First-principles data

GFN1-xTB (tight binding) predicts that Mn1 Nb8 (I4/mmm, no. 139) has a lowest q = 0 optical phonon frequency ν_opt (minus sign if imaginary) of 61.60 cm⁻¹.
DFT (r2SCAN) predicts that Sn1 Ti6 Zn1 (P4/mmm, no. 123) (-2% axial strain in the [001] direction) has a mean atomic volume of 17 Å³/atom.
mBEEF predicts that Mo1 Nb1 Se6 W1 (Cm, no. 8) (pressurized to 3 GPa) has a DOS near E_F (about ±0.2 eV) of 0.390 states/eV per atom.
revTPSS predicts that ordered Hf0.5Ti0.5As0.5P0.5 (P63mc, no. 186) has a mean atomic volume of 17 Å³/atom.
DFT (LDA) gives Hg3 Pb1 Te4 (I-42m, no. 121) a computed smallest direct gap of 0.979 eV.
PET-OMAD-S (machine-learned potential) gives Al5 In1 Sb6 (Pm, no. 6) ((001) biaxial strain, ε_∥ = +1%, ε_⊥ = 0) an elastic strain energy of 2.313 meV per atom and an average in-plane stress (σ_xx + σ_yy)/2 (tensile > 0) of 1.191 GPa.
vdW-DF2 predicts that C2 Cr2 N3 Ti3 (I4mm, no. 107) (pressurized to 12 GPa) has a DOS near E_F (about ±0.2 eV) of 0.446 states/eV per atom, a spin polarisation in the vicinity of the Fermi level of 12.91 % and a highest spin moment of any atom of 2.443 Bohr magnetons.
r²SCAN+rVV10 gives C12H8AgN5O3 (C2, no. 5) (pressurized to 4.5 GPa) (remark: doubtful) a hole effective mass m_h* harmonically averaged over directions of 3.750 m₀.